Calculated properties

HSE06 predicts that a V_Zn + 2H complex near the amorphous HfO₂/amorphous InGaZn₄O₇ interface (2.2 Å from interface 1 on the amorphous InGaZn₄O₇ side) (remark: one site in one model; the passivant doesn't stay bonded at the defect; the defect moves or rebonds away from this site; this method missed its lab check) has an isotropic O-17 hyperfine coupling constant of the atom with the largest spin density, charge state +3 of -53.2 MHz.
harmonic transition-state theory on rev-vdW-DF2 predicts that Al–ligand bond scission on Al-terminated Al₃Ta(110) (Al(N(CH₃)₂)Br₂* → AlBr₂* + N(CH₃)₂*) (remark: this method missed its lab check on barriers) has a log10 of the forward rate constant in s⁻¹ at 200 °C of 2.1, a log10 of the forward rate constant in s⁻¹ at 300 °C of 4.1, a log10 of the forward rate constant in s⁻¹ at 400 °C of 5.5, a 300 °C reverse rate constant per site at unit coverages, log10(k/s⁻¹) of 8.5 and a log10 of the reactive uptake coefficient per gas-surface collision at T = 300 °C of 0.0.